Simulation summary

## CsAuSiS3 [C2/m, #12]
r2SCAN+rVV10 results
energy separation between the two highest valence bands: 0.24 eV

## Ba2HfSe3S [Immm]
r2SCAN+rVV10 results
energy separation between the two highest valence bands: 0.01 eV